Simulation summary

The (11-20) surface of RuIr (space group P-6m2) (5.4 Å film) was studied in r2SCAN+SOC, where its DOS near E_F (about ±0.2 eV) equals 1.338 states/eV per atom. The (110) surface of PdNiCu (space group I4mm) (3.7 Å film) was studied in PBEsol, where its DOS near E_F (about ±0.2 eV) equals 1.554 states/eV per atom, its near-E_F spin polarization equals -69.75 % and its maximum local spin moment equals 0.746 μ_B. Within HSE12, the (11-20) surface of O1 Zr2 (space group P-3m1, No. 164) (6.5 Å film) is found to have a DOS near E_F (about ±0.2 eV) of 0.419 states/eV per atom. The (100) surface of Ge3 Ru4 Ti1 (space group I4/mmm, No. 139) (8.5 Å film) was studied in HSE06 (remark: doubtful), where its DOS near E_F (about ±0.2 eV) equals 0.435 states/eV per atom.